α-alumina [R-3c], defect pair of a substitutional C impurity at the Al site and a substitutional Zn impurity at the Al site, charge +1, spin 1/2, about C1 symmetry, nucleus: O with 4 Al at 1.87 to 2.02 Å, 2.53 Å from the atom with the most spin by DFT-HSE06 => integrated p spin density inside the atomic PAW sphere 0.075 electrons
hafnium silicate [I41/amd], defect pair of a substitutional Al impurity at the Si site and a substitutional N impurity at the O site, charge +1, spin 1/2, about C1 symmetry, nucleus: O with 1 N at 1.43 Å, 1 Si at 1.75 Å and 2 Hf at 2.42 to 2.43 Å, 1.43 Å from the atom with the most spin by DFT-HSE06 (remark: this charge is never the stable one) => integrated p spin density inside the atomic PAW sphere 0.030 electrons
o-hafnium oxide [Pca21], defect pair of a substitutional N impurity at the O site and a substitutional Ta impurity at the Hf site, charge +1, spin 1/2, on the O site with 3 Hf at a mean 2.10 Å, about C1 symmetry, nucleus: O with 1 Ta at 2.14 Å and 3 Hf at 2.16 to 2.28 Å, 2.63 Å from the atom with the most spin by DFT-HSE06 (remark: the electron may be partly the host's own) => integrated p spin density inside the atomic PAW sphere 0.035 electrons
monoclinic gallium oxide, defect pair of a substitutional Be impurity at the Ga site and a substitutional S impurity at the O site, charge 0, spin 1/2, on the Ga site with 4 O at a mean 1.84 Å and the O site with 3 Ga at a mean 1.91 Å, about Cs symmetry, nucleus: O with 1 Be at 1.61 Å and 2 Ga at 1.84 to 1.93 Å, 2.81 Å from the atom with the most spin, mean of 2 alike by DFT-HSE06 (remark: this charge is never the stable one) => integrated p spin density inside the atomic PAW sphere 0.040 electrons
alpha-quartz SiO2 [P3221], Sn on Si's site next to interstitial Cu, charge 0, spin 1/2, about C1 symmetry, nucleus: O with 2 Si at 1.61 to 1.62 Å, 3.2 Å from the atom with the most spin by DFT-HSE06 (remark: this charge is never the stable one) => integrated p spin density inside the atomic PAW sphere 0.015 electrons
cubic Y2O3 [Ia-3], F on O's site next to a vacancy of Y, charge -1, spin 1/2, on the Y site with 6 O at a mean 2.28 Å, about C1 symmetry, nucleus: O with 3 Y at 2.15 to 2.21 Å, 3.19 Å from the atom with the most spin by DFT-HSE06 (remark: this charge is never the stable one) => integrated p spin density inside the atomic PAW sphere 0.021 electrons
ordered Hf0.5Zr0.5O2 [Pc], defect pair of a substitutional Ga impurity at the Hf site and the O vacancy, polar orthorhombic phase, Hf and Zr in alternate (001) planes, charge +2, spin 1/2, on the O site with 2 Hf and 1 Zr at a mean 2.11 Å, about C1 symmetry, nucleus: O with 2 Hf at 2.01 to 2.21 Å and 1 Zr at 2.15 Å, 2.7 Å from the atom with the most spin by DFT-HSE06 => integrated p spin density inside the atomic PAW sphere 0.033 electrons
wurtzite aluminum nitride [P63mc], defect pair of a substitutional Ge impurity at the Al site and a substitutional Mg impurity at the Al site, charge -1, spin 1/2, about C1 symmetry, nucleus: N with 3 Al at 1.87 to 1.89 Å and 1 Ge at 1.99 Å, 1.99 Å from the atom with the most spin by DFT-HSE06 (remark: this charge is never the stable one) => integrated p spin density inside the atomic PAW sphere 0.084 electrons
rock-salt magnesium oxide, defect pair of a substitutional Ti impurity at the Mg site and the O vacancy, charge 0, spin 1, about C4v symmetry, nucleus: O with 6 Mg at 2.10 to 2.11 Å, 4.59 Å from the atom with the most spin, mean of 4 alike by DFT-HSE06 => integrated p spin density inside the atomic PAW sphere -0.002 electrons
monoclinic ZrO2 [P21/c], Te on O's site, charge +1, spin 1/2, on the O site with 3 Zr at a mean 2.09 Å, about C1 symmetry, nucleus: O with 3 Zr at 2.07 to 2.22 Å, 3.03 Å from the atom with the most spin by DFT-HSE06 (remark: this charge is never the stable one) => integrated p spin density inside the atomic PAW sphere 0.012 electrons
h-BN [P63/mmc], C on N's site next to Mg on B's site, at the measured lattice, charge +1, spin 1/2, about Cs symmetry, nucleus: N with 3 B at 1.44 to 1.45 Å, 2.45 Å from the atom with the most spin, mean of 2 alike, the lower in isotropic coupling's size of 2 such by DFT-HSE06 => integrated p spin density inside the atomic PAW sphere 0.022 electrons
cubic indium oxide, defect pair of a substitutional Sn impurity at the In site and interstitial O, charge 0, spin 1/2, on the In site with 6 O at a mean 2.19 Å, about C1 symmetry, nucleus: O with 1 Sn at 2.08 Å, 2 In at 2.09 to 2.16 Å and 1 O at 2.14 Å, 2.14 Å from the atom with the most spin by DFT-HSE06 (remark: this charge is never the stable one) => integrated p spin density inside the atomic PAW sphere 0.312 electrons
rutile titanium dioxide, defect pair of a substitutional Al impurity at the Ti site and a substitutional F impurity at the O site, charge +1, spin 1/2, about C1 symmetry, nucleus: O with 3 Ti at 1.93 to 1.98 Å, 2.74 Å from the atom with the most spin, mean of 2 alike by DFT-HSE06 => integrated p spin density inside the atomic PAW sphere 0.015 electrons
beta-silicon nitride, defect pair of a substitutional C impurity at the Si site and a substitutional Ti impurity at the Si site, charge +1, spin 1/2, about C1 symmetry, nucleus: N with 2 Si at 1.72 Å and 1 Ti at 1.88 Å, 2.77 Å from the atom with the most spin by DFT-HSE06 => integrated p spin density inside the atomic PAW sphere 0.055 electrons
rutile GeO2 [P42/mnm], Ga on Ge's site, charge 0, spin 1/2, about Cs symmetry, nucleus: O with 2 Ge at 1.97 to 2.00 Å and 1 Ga at 2.06 Å, with the most spin by DFT-HSE06 => integrated p spin density inside the atomic PAW sphere 0.657 electrons